monoclinic hafnium oxide, nitrogen on the oxygen site complexed with an interstitial hydrogen atom, charge +1, spin 1/2, on the O site with 3 Hf at a mean 2.08 Å, about C1 symmetry, nucleus: Hf with 6 O at 2.05 to 2.24 Å and 1 N at 2.17 Å, 2.17 Å from the atom with the most spin / HSE06 (remark: this charge is never the stable one; the isotropic part lacks core polarization) / ¹⁷⁷Hf HFC principal value Aii (lowest in magnitude): -16.0 MHz / intermediate-magnitude principal value of the ¹⁷⁷Hf hyperfine tensor: -16.8 MHz / largest-magnitude principal value of the ¹⁷⁷Hf hyperfine tensor: -17.5 MHz